Calculated properties

With r2SCAN, we obtain for TlCaSbCl6 (space group P312) a volume of 32.5 Å³ per atom.
With r2SCAN, we obtain for BaSrCuAsO (space group Cm) a volume of 22.9 Å³ per atom.
With MACE-MPA-0 (machine-learned potential), we obtain for Bi2SnZn (space group Pmmn, orthorhombic) (uniaxial strain ∥ [001]: -1%) a volume of 28.2 Å³ per atom.
Calculations on NiPt5 (space group Cmmm, orthorhombic) with BEEF-vdW yield a volume of 15.2 Å³ per atom.
With HSE06+D3, we obtain for C4H12Br4FeAs (space group F-43m, cubic) (pressurized to 3 GPa) a volume of 12.8 Å³ per atom.
With PBEsol, we obtain for MgHg3S4 (space group R3m) a volume of 24.7 Å³ per atom.
Calculations on Sc7YN8 (space group R-3m, rhombohedral) with r2SCAN yield a volume of 11.9 Å³ per atom.
Calculations on Hf3CN2 (space group C2/m) with PET-OMat-S (machine-learned potential) yield a volume of 12.0 Å³ per atom.